Computed values

hexagonal Y₂O₂S
functional: HSE06
calculated band gap: 4.12 eV
measured: band gap 4.7 eV

α-GaGeTe
functional: r2SCAN, of the electrons alone, at long wavelengths
refractive index: 3.145
birefringence: 0.629